Formula & Space group & Method & in-plane (ab) hole effective mass [m_e] & Hole effective mass along the c axis [m_e] \\
\hline
Ca3(AsO4)2 & R-3m & DFT-r2SCAN & 2.7 & 5.3 \\